Computed values

Mn3VTe8 [R-3m] by r2SCAN+rVV10 => single-layer total magnetization 10.67 μB per formula unit, geometric thickness of one layer (without vdW radii) 3.21 angstrom, strain ε of the layer when freed from the bulk -1.2 %, repeat distance per layer in the bulk 6.39 angstrom, shortest interatomic distance between layers 3.93 angstrom
CuNiS4 [C2/c] by r2SCAN+rVV10 => single-layer total magnetization 0.34 μB per formula unit, geometric thickness of one layer (without vdW radii) 2.27 angstrom, repeat distance per layer in the bulk 3.61 angstrom, shortest interatomic distance between layers 3.17 angstrom
BaCaPdGa [R3m] by r2SCAN+rVV10 => single-layer total magnetization 0.60 μB per formula unit, geometric thickness of one layer (without vdW radii) 3.80 angstrom, strain ε of the layer when freed from the bulk 0.9 %, repeat distance per layer in the bulk 7.73 angstrom, shortest interatomic distance between layers 4.55 angstrom
HfTa2Te6 [C2/m] by r2SCAN+rVV10 => single-layer total magnetization 1.05 μB per formula unit, geometric thickness of one layer (without vdW radii) 3.71 angstrom, repeat distance per layer in the bulk 6.83 angstrom, shortest interatomic distance between layers 3.91 angstrom
C14H14MnN2O5S2 [C2/c] by r2SCAN+rVV10 => single-layer total magnetization 5 μB per formula unit, geometric thickness of one layer (without vdW radii) 8.60 angstrom, repeat distance per layer in the bulk 7.71 angstrom, shortest interatomic distance between layers 2.15 angstrom
MnNbTe4 [P2/m] by r2SCAN+rVV10 => single-layer total magnetization 4.01 μB per formula unit, geometric thickness of one layer (without vdW radii) 3.44 angstrom, repeat distance per layer in the bulk 6.39 angstrom, shortest interatomic distance between layers 3.74 angstrom
Pt2CrSe6 [C2/m] by r2SCAN+rVV10 => single-layer total magnetization 2.66 μB per formula unit, geometric thickness of one layer (without vdW radii) 2.93 angstrom, strain ε of the layer when freed from the bulk -1.9 %, repeat distance per layer in the bulk 5.65 angstrom, shortest interatomic distance between layers 3.45 angstrom
VWSb [I4/mmm] by r2SCAN+rVV10 => single-layer total magnetization 0.83 μB per formula unit, geometric thickness of one layer (without vdW radii) 7.70 angstrom, strain ε of the layer when freed from the bulk 0.2 %, repeat distance per layer in the bulk 11.27 angstrom, shortest interatomic distance between layers 3.58 angstrom